| formula | space group | case | theory | remark | surface energy [J/m2] |
|---|---|---|---|---|---|
| SnAu8(001) surface | I4/mmm | 8.2 Å film | HSE06 hybrid DFT | doubtful: it includes the strain energy of another functional's geometry | 0.87 |
| CrCo5 | Amm2 | (010) surface, 4.9 Å film | DFT (PBEsol) | - | 3.21 |
| W3Si4(100) surface | I4/mmm | 7.9 Å film | BLYP | doubtful: it includes the strain energy of another functional's geometry | 2.11 |
| TiCdInCl6(11-20) surface | P312 | 6.6 Å film | DFT (PBEsol) | - | 0.14 |
| GaPtLa2(100) surface | P21/m | 11.4 Å film | DFT (PBEsol) | - | 0.93 |
| Ag2GeTe3(010) surface | Cc | 20.0 Å film | SevenNet-0 (machine-learned potential) | - | 0.20 |
| SnSrS2(110) surface | Pmn21 | 11.7 Å film | MS-B86bl | doubtful: it includes the strain energy of another functional's geometry | 0.57 |
| AgSr2(101) surface | I4/mcm | 15.8 Å film | PET-MAD-S 1.6 (machine-learned potential) | - | 0.45 |
| AgAsS | Pnma | (001) surface, 14.8 Å film | HISS | doubtful: it includes the strain energy of another functional's geometry | 1.01 |
| Fe4Mn3(110) surface | C2/m | 11.4 Å film | DFT (PBEsol) | doubtful | 3.18 |
| PbSrSe2(11-20) surface | R-3m | 4.4 Å film | HSE06 hybrid DFT | - | 0.35 |
| Pt3Fe2V(110) surface | P4/mmm | 7.6 Å film | r2SCAN meta-GGA | doubtful | 2.42 |
| GaAgPtMg(110) surface | F-43m | 8.9 Å film | DFT (PBEsol) | - | 0.97 |
| CdGePAs | Cc | (010) surface, 16.5 Å film | DFT (PBEsol) | - | 0.65 |
| SnPb2S2Se(11-20) surface | P-3m1 | 8.4 Å film | SevenNet-l3i5 (machine-learned potential) | - | 0.17 |
| GaInNa2Se4(100) surface | I-4 | 16.8 Å film | r2SCAN+D3(BJ)-ATM+SOC | doubtful: it includes the strain energy of another functional's geometry | 0.55 |
| Rh2NdP2(100) surface | P4/nmm | 4.1 Å film | PBEsol+SOC | - | 1.41 |
| Zr3IrRh2Zn3 | P-62m | (10-10) surface, 18.8 Å film | vdW-DF3-opt1 | doubtful: it includes the strain energy of another functional's geometry | 2.06 |
| Zr2CS MAX phase | P63/mmc | (11-20) surface, 6.8 Å film | r2SCAN meta-GGA | - | 2.35 |
| Ti2Zr2N3(001) surface | C2/m | 10.2 Å film | DFT (PBEsol) | - | 2.21 |
| Co7Rh3(110) surface | Amm2 | 5.8 Å film | DFT (PBEsol) | - | 2.68 |
| AuPtMg2Ba(100) surface | I4mm | 4.4 Å film | PET-MAD-S 1.6 (machine-learned potential) | - | 0.81 |
| BiAu2Y2(100) surface | P4/mbm | 11.8 Å film | r2SCAN meta-GGA | - | 1.09 |
| PtV8(101) surface | I4/mmm | 11.4 Å film | DFT (PBEsol) | - | 2.95 |